galena (PbS) (Fm-3m), (110) surface, 12.5 Å film
functional: HSE06@PBE
electron affinity (EA): 3.2 eV
expt.: PbS (Fm-3m): electron affinity 4.6 eV (300 K)

HfLa<sub>2</sub>MgO<sub>6</sub> (R-3, no. 148), (11-20) facet, 5.7 Å thin film
functional: GGA-PBEsol
electron affinity (EA): 1.9 eV

YbCoO3 (Pnma), (001) surface, 10.0 Å film
functional: TASK
remark: 4f levels left out
electron affinity (EA): 4.2 eV

Ba<sub>2</sub>O<sub>2</sub>SeTeZn<sub>2</sub> (P3m1, no. 156), (11-20) facet, 8.4 Å thin film
functional: HSE
electron affinity (EA): 1.7 eV